compound, symmetry, case, method, remark, work function [eV]
TiMoTe4, Pmn21, "sheet, 2 layers", DFT-LDA, doubtful, 5.18